DFT results

HSE06@PBE gives a (010) film of CdHgZnTe3 (about 9 Å thick ({100} on the underlying tetragonal axes), with Se for the outermost Te) a calculated band gap of 1.42 eV.